DFT results

With HISS, we obtain for the complex formed by antisite Ga on the As sublattice and an As vacancy (Ga_As–V_As) in GaAs (net spin 1 μB at charge 0 and 0 μB at charge -1, in a metastable form at charge -1) (remark: such values missed their lab check) a vertical photoluminescence energy for electron capture at charge 0 of 0.75 eV, a vertical optical transition energy for electron ionization at q = -1 of 1.28 eV, a vertical emission energy for radiative capture of a hole by the defect in charge state -1 of 0.43 eV and an E_abs for hole photoemission to the valence band from q = 0 (vertical) of 0.97 eV.
With r2SCAN molecular dynamics, we obtain for one impact of a neutral 25 eV Cl atom on bare amorphous InGaZnO4 (incident along the normal, on a line that passes 0.86 Å from O 2.0 Å below the top and 1.02 Å from Zn 2.0 Å below the top, slab at 0 K, at the moment of the greatest force on the projectile) (remark: one trajectory, not a mean; a learned potential made the glass) an instantaneous force on the projectile of 44.2 eV/Å, a d(projectile–nearest O) of 1.45 Å, a projectile depth below the topmost host atom (negative if above) of 1.06 Å and a projectile kinetic energy of 9.27 eV.
Calculations on an O atom (bonded to 3 Ga at 1.84 to 1.89 Å) (the 2nd highest in coupling of 4 such) in Ga₂O₃ with an amorphous structure (defect-free, quenched sample 5) with LAK on r2SCAN geometries (remark: such values missed their lab check; a learned potential made the glass) yield a C_Q (e²qQ/h) of ¹⁷O of 5.58 MHz.
Calculations on an O atom (in C2H6InO; bonded to H and In, and to Zn of the surface) of the adsorbed product of the step O-InEt2* + H2O → O-InEt(OH)* + C2H6 (earlier: InEt3 binds at O-H and loses Et as C2H6) on hydroxylated w-ZnO(0001) with a bridging OH coverage of 5.6 nm⁻² (coverage 0.92 per nm²) with r2SCAN on r2SCAN+rVV10 geometries (remark: the slab has an unscreened polarization field; the product may have lower forms) yield a ground-state partial charge on O from Bader analysis of -1.29 e, an O Bader charge (core-hole state, incl. hole charge) of -0.84 e and a ΔN_Bader of the adsorbate (core-hole state minus ground state, overestimates charge transfer) of 0.25.
Calculations on Zn at the coincidence boundary between Cu (111) and Ti (0001) (one solute atom per 0.66 nm², matched at 4:3 surface cells, rotated by 30°, Ti strained by -0.6% and -0.6%) with r2SCAN (remark: not checked against measurements; an idealized interface, with no sites tried inside the Ti) yield a min E_seg vs. substitutional solute in bulk Cu (E_seg < 0: segregation favored) of -0.01 eV.
Calculations on [Hg(C₂H₃O₂)(OH)(H₂O)₂] dissolved in water (distorted seesaw, singlet, ligand bound by 1 carboxyl O; ligand, in any protonation state: acetate) with B3LYP-D4/C-PCM with no outer waters yield a d(O–H) of the most positively charged hydrogen of 0.970 Å, a zero-point vibrational energy of 283.3 kJ mol⁻¹ and a number of atoms directly bonded to the mercury atom of 4.
Calculations on H interstitial in amorphous SnO₂ (156-atom sample no. 3) with DD-PBE0 + transition-state theory with r2SCAN prefactors (remark: a learned potential made the glass; the activation energy is too high, to judge by measurements on In-Ga-Zn oxides) yield an effective activation energy of defect diffusion, charge state +1, 100 to 400 °C of 1.11 eV and a log10 of the frequency factor D0 for diffusion in cm²/s, charge +1, 100–400 °C of -2.5.
With rev-vdW-DF2, we obtain for the reaction Rh(cod)(Cp)* → Rh(cyclo[CH2CH2CHCHCH2CHCHCH])(Cp)* + H* on Rh(211) precovered with 11.2 H per nm² (1.78 nm² cell, cod: 1,5-cyclooctadiene) (remark: this method missed its lab check on clean surfaces' barriers; the barrier may be too high, as the path starts above the reactants' lowest state) a transition-state energy referenced to the vapor-phase reactant of -1.74 eV and a ΔETS relative to the clean surface (gas-phase reference for both) of 0.99 eV.
With HISS, we obtain for an O vacancy with added H near the interface of monoclinic HfO₂(001) on amorphous SiO₂ (0.8 Å into the monoclinic HfO2 from interface 2) (remark: one site in one model; the defect moves or rebonds away from this site; the passivant doesn't stay bonded at the defect; includes a wider rearrangement of the stack; not checked against measurements) an E_bind of H (isolated-atom reference, positive = stable against loss of the atom), same charge +2 with and without the atom of 1.47 eV.
With r2SCAN, we obtain for Co diffusion along the Σ13 (510)[001] symmetric tilt grain boundary in fcc Cu (remark: this method missed its lab check) an energy change on segregation from the lowest-energy site in bulk Cu (negative if energetically favourable) of -0.12 eV.
Calculations on Be-site Bi (Bi_Be) in bromellite (BeO) with DD-RSH-CAM (remark: spin-orbit coupling matters here, and is left out; an unsure finite-size correction; the host's gap may be too wide) yield a (5-/3-) thermodynamic transition level above the valence band edge of 10.47 eV and a (5-/3-) thermodynamic transition level below the conduction band edge of 1.20 eV.
Calculations on the fourth transition state in the aqueous cleavage of the Si-O bond of Si(OH)F2-OSiH3 (a cluster model of SiO2) by acid hydrolysis with H3O⁺ (2 further explicit waters, etchant at 1 mol/L, associative path; at this point: Si-O breaks) with ωB97M-V/SMD//B3LYP-D4 yield a Wiberg bond order (WBO) of the silicon–oxygen bond to the leaving group of 0.21, an IAO partial charge of the central Si of 2.03 e and an IAO charge on the leaving O of -0.86 e.